Simulation summary

the gas-phase dissociative ionization e⁻ + Hdmap → dmap + H⁺ + 2 e⁻ (parent molecule: 1-dimethylamino-2-propanol, dmap: 1-dimethylamino-2-propoxyl radical) was studied in CCSD(T)//ωB97X-D3(BJ), where its thermochemical threshold energy at 0 K equals 18.13 eV.

Within r2SCAN+rVV10, bis(ethylcyclopentadienyl)ruthenium adsorbed on a full inhibitor layer of 3-hexyne (bound by hexyne → C6H9* + ½ H2; 3.4 per nm²) on bare W(110) surface (1.48 nm² surface unit cell) (remark: not checked against measurements) is found to have a molecular adsorption energy (negative if bound) of -0.75 eV.

An H atom (neighbours In at 1.74 Å (which has 4 O); nearest O at 2.83 and 2.86 Å) at interstitial H (charge -1; as H on metal; nearest metals In at 1.7 Å, In at 3.0 Å, Ga at 3.2 Å, In at 3.3 Å and Zn at 3.6 Å) in underdense amorphous InGaZnO₄ of density 4.75 g/cm³ was studied in HSE06 on r2SCAN geometries (remark: such values missed their lab check, which had only other elements; a learned potential made the glass; usually not the lowest form at this charge), where its quadrupole coupling C_Q of ²H equals 0.057 MHz and its field-gradient asymmetry η equals 0.08.

Within r2SCAN molecular dynamics, a recoiling Ge atom in Ge [Fd-3m] (bonded to 4 Ge, 144-atom cell at 0 K, kicked about 3° off [110], 37° from pointing at a bonded neighbour, on a line that passes 0.2 Å from the Ge atom 4.0 Å ahead, one trajectory after a recoil of 32.6 eV) is found to have a time of the highest potential energy of 197.8 fs, a distance of the struck atom from its site (at the highest potential energy) of 5.70 Å and a closest Ge-Ge approach in the cell of 1.77 Å.

Within HSE06 hybrid DFT, the Tiᵢ defect in gallium arsenide (charge-state-specific ground-state geometry) is found to have a transition level above the valence band top at a hydrostatic volume change of -1.5% (+2/+1) of 0.572 eV, a transition level above the valence band top at a hydrostatic volume change of +1.5% (+2/+1) of 0.614 eV, a transition level above the valence band top at -2% biaxial strain in the (001) plane in the most favourable orientation (+2/+1) of 0.496 eV, a transition level above the valence band top at +2% biaxial strain in the (001) plane in the most favourable orientation (+2/+1) of 0.503 eV, a transition level above the valence band top at -1% strain under uniaxial stress along [110] in the most favourable orientation (+2/+1) of 0.529 eV and a transition level above the valence band top at +1% strain under uniaxial stress along [110] in the most favourable orientation (+2/+1) of 0.571 eV.

rock salt Al0.75Sc0.25N with Ge on 18.8% of the cation sites and compensating vacancies on 6.25% of the cation sites (stress-free, one quasi-random Al24Sc12Ge9N48 cell) was studied in r2SCAN+rVV10, where its effective coordination number of Al equals 5.6, its mean bond length of Al equals 2.046 Å, its effective coordination number of Sc equals 5.8, its mean bond length of Sc equals 2.168 Å, its effective coordination number of Ge equals 5.3 and its mean bond length of Ge equals 1.994 Å.

N substitutional at the Te site of freestanding single-layer GaTe was studied in HSE06 hybrid DFT (remark: such sites, shapes and spins missed their lab check), where its net spin moment (charge +1) equals 0.0 μB, its distance from the N atom to its nearest neighbour, Ga (charge +1) equals 1.91 Å, its Bader charge of the N atom (charge +1) equals -1.46 e, its net spin moment (charge 0) equals 1 μB, its distance from the N atom to its nearest neighbour, Ga (charge 0) equals 1.93 Å and its Bader charge of the N atom (charge 0) equals -1.42 e.

Within a collision-limit estimate on ωB97M-V//PBE0-D3(BJ), the gas-phase reaction PdF2 → PdF + F (remark: not checked against measurements; spin-orbit coupling is treated only roughly; a ground state's spin is unsure) is found to have a log10 of an upper bound on the high-pressure rate constant in s⁻¹ (200 °C) of -14.2, a log10 of an upper bound on the high-pressure rate constant in s⁻¹ (300 °C) of -8.8 and a log10 of an upper bound on the high-pressure rate constant in s⁻¹ (400 °C) of -5.0.

a free-standing (100) film of 6 cation layers cut from non-polar orthorhombic (Pbcn) Hf0.5Zr0.5O2 (indexed on a 4.9 × 5.7 × 5.2 Å cell, Hf and Zr in alternate planes, at -3% biaxial strain, bare) was studied in HSE06 on r2SCAN+rVV10 geometries (remark: not checked against measurements), where its energy of the equally strained crystal that it was cut from relative to the bulk monoclinic (P21/c) phase without strain equals 131.6 meV per cation.

Acetylacetone (enol) adsorbed on clean TiN (100) facet (1.16 nm² surface unit cell) was studied in RPBE//r2SCAN+rVV10 (remark: not checked against measurements), where its molecular adsorption energy (negative if bound) equals -0.11 eV.

An In atom (bonded to 5 O at 2.08 to 2.26 Å) in amorphous In-Ga-Zn-O (In:Ga:Zn = 1:3:2) (pristine structure from quench run 1) was studied in HSE06 on r2SCAN geometries (remark: such values missed their lab check, which had only other elements; a learned potential made the glass), where its quadrupole coupling C_Q of ¹¹⁵In equals -296 MHz.

Within PBEsol on rescaled r2SCAN geometries, a free-standing 0.64 nm thick (0001) film of Ru [P63/mmc] (3 atomic layers, with 7.9 N atoms/nm² adsorbed in an ordered layer on the top face, 300 K, current along [1-100]) (remark: not checked against measurements) is found to have a ballistic conductance per width of 12.5 G₀/nm, a ballistic conductance per cross-sectional area of 1.52 ×10¹⁵ S/m², a ratio to the bulk's ballistic conductance per area of 1.08, a ratio to the bulk's conductivity (at the same constant relaxation time) of 0.621 and a ratio to the clean film's ballistic conductance (along the same crystal direction) of 0.940.

Ir on Al's site in α-Al2O3 [R-3c] was studied in DD-RSH-CAM (remark: this charge state isn't settled), where its distance from the Ir atom to its nearest neighbour, O (charge 0) equals 2.01 Å, its displacement of the Ir atom from the lattice site (charge 0) equals 0.08 Å, its distance from the Ir atom to its nearest neighbour, O (charge -1) equals 2.04 Å, its displacement of the Ir atom from the lattice site (charge -1) equals 0.03 Å, its distance from the Ir atom to its nearest neighbour, O (charge -4) equals 1.93 Å and its displacement of the Ir atom from the lattice site (charge -4) equals 0.98 Å.

Within harmonic transition-state theory on r2SCAN+rVV10//rev-vdW-DF2, the reaction MoF6* → MoF5* + F* on Mo(110) precovered with 7.1 F per nm² (1.12 nm² cell) (remark: the same calculation in rev-vdW-DF2 missed its lab check on clean surfaces' barriers; the layer rearranges into a higher form than its reference, and a lower one may exist; no saddle, as the path falls straight to the products; further bonds break past the saddle) is found to have a log10 of the reaction probability per collision from the gas (300 °C, if the layer doesn't block it) of 0.0.

the isolated neutral Rb–Au diatomic system (lowest-energy spin-unrestricted solution found) was studied in scalar-relativistic r2SCAN, where its net number of unpaired spins (0.9 Å apart) equals 0.00, its net number of unpaired spins (1 Å apart) equals 0.00, its net number of unpaired spins (1.1 Å apart) equals 0.00, its net number of unpaired spins (1.2 Å apart) equals 0.00, its net number of unpaired spins (1.3 Å apart) equals 0.00 and its net number of unpaired spins (1.4 Å apart) equals 0.00.

SiH2Cl adsorbed on Si-terminated tetragonal MoSi2(112) precovered with 19.4 Mo per nm² (1.24 nm² cell) was studied in r2SCAN+rVV10//rev-vdW-DF2 (remark: the same calculation in rev-vdW-DF2 missed its lab check on clean surfaces; an adsorbed state may be short-lived), where its formation energy (against SiH4(g), HCl(g) and H2(g)) equals -3.56 eV.

Within DD-RSH-CAM, the Hᵢ defect in 2H-molybdenum diselenide (remark: a charge may not be stable; not checked against measurements) is found to have a transition level above valence band (0/-1) of 1.35 eV and a transition level below conduction band (0/-1) of 0.03 eV.

the isolated neutral Se–Tl diatomic system (lowest electronic state identified) was studied in scalar-relativistic r2SCAN, where its highest occupied orbital energy (0.8 Å apart) equals -2.29 eV, its highest occupied orbital energy (0.9 Å apart) equals -2.43 eV, its highest occupied orbital energy (1 Å apart) equals -2.73 eV, its highest occupied orbital energy (1.1 Å apart) equals -3.12 eV, its highest occupied orbital energy (1.2 Å apart) equals -3.52 eV and its highest occupied orbital energy (1.3 Å apart) equals -3.89 eV.

Within r2SCAN meta-GGA, the Σ33 (714)[112̄] STGB in CsCl-type RhAl is found to have a radius of the largest interstitial hole, to the nearest nucleus of 2.21 Å.

Within r2SCAN meta-GGA, the Co_{Zr} defect in monoclinic zirconia [#14] (overall spin moment 4 μB when the defect charge is -1, 3 μB when it is -2) (remark: the host also self-traps holes; such barriers missed their lab check, and real ones can be far lower) is found to have a Marcus capture barrier (hole capture at charge -2) of 0.26 eV.

Within r2SCAN+rVV10, Sm-doped polar orthorhombic Hf₀.₅Zr₀.₅O₂ (Pca2₁) with Sm on 12.5% of cation sites and charge-compensating vacancies on 3.12% of O sites (unstressed, disorder represented by a single Hf₁₄Zr₁₄Sm₄O₆₂ quasirandom cell) (remark: the polar phase is strongly distorted) is found to have a mean Born effective charge of Sm of 4.07 e, a mean Born effective charge of Hf of 5.20 e, a mean Born effective charge of Zr of 5.32 e and a mean Born effective charge of O of -2.64 e.

The reaction Si-O + H2S → Si-SH + H-O of one molecule with one Si-O bond in amorphous phase of SiO₂ (attack on Si bonded to 4 O, cleaving one typical 1.61 Å bond to O that bridges 2 Si at 158°) was studied in r2SCAN+rVV10 (remark: this method missed its lab check on reaction energies; a learned potential made the glass), where its reaction energy (from the free gas and the empty glass, negative if favourable) equals 1.51 eV.

the aqueous cleavage of the Ge-Ge bond of GeH(GeH3)F-GeH3 (a cluster model of germanium) by water (3 further explicit waters, in pure water, associative path) was studied in LC-ωPBE-D3(BJ)/SMD//B3LYP-D4 (remark: this method missed its lab check; ωB97M-V's barriers for Ge and SiGe are far above those from measured etch rates), where its Gibbs energy barrier at 25 °C (largest rise from the reactants or any minimum reached first) equals 152.0 kJ/mol and its log10 of the Eyring rate per bond in s⁻¹ (25 °C, in pure water) equals -13.8.

Tm-doped polar orthorhombic ZrO₂ (Pca2₁) with Tm on 18.8% of cation sites and charge-compensating vacancies on 4.69% of O sites (unstressed, one Zr₂₆Tm₆O₆₁ special quasi-random structure, single-domain, long axis labelled 1, positive 3 along the polarization relative to the fluorite parent phase) was studied in DFT (PBEsol) (remark: not checked against measurements; the polar phase is strongly distorted), where its elastic constant C44 equals 60 GPa, its elastic constant C55 equals 59 GPa and its elastic constant C66 equals 69 GPa.